Simulation summary

transition-state theory on optB88-vdW//r2SCAN+rVV10 gives the reaction C4H9S* → C4H8 + S* + H* at a full inhibitor layer of butanethiol (bound by BuSH + OH* → C4H9S* + H2O; 3.8 per nm²) on monoclinic HfO2(-111) hydroxylated to 2.3 OH/nm² at terminal sites and 2.3 OH/nm² at bridging sites (in-plane cell area 1.31 nm²) (remark: r2SCAN+rVV10 missed its lab check on layers' densities and losses; the loss may only thin the layer; with estimated vibrations) a log10 of the net turnover frequency in s⁻¹ at 150 °C, neglecting competing reactions of -16.8, a log10 of the net turnover frequency in s⁻¹ at 250 °C, neglecting competing reactions of -11.1, a log10 of the net turnover frequency in s⁻¹ at 350 °C, neglecting competing reactions of -7.2 and a log10 of the net turnover frequency in s⁻¹ at 450 °C, neglecting competing reactions of -4.3.